La₈O₄SeS₇ (Pm) | SevenNet-l3i5 (machine-learned potential) | transverse speed of sound in a polycrystal: 2.187 km/s | elastic Debye temperature: 254.5 K
HfSTe (P3m1) | PBE+D3(BJ) | density of states within about 0.4 eV of the Fermi level: 0.214 states/eV per atom
GeSi4 (C2/m), (100) surface, 16.9 Å film, hydrogen-capped | GGA-PBE | electron affinity: 3.76 eV
Mo₃Ta (R-3m), neutral antisite Ta on the Mo sublattice (Ta_Mo), Ta-rich limit, 32-atom supercell | GGA-PBEsol | defect formation energy: -0.32 eV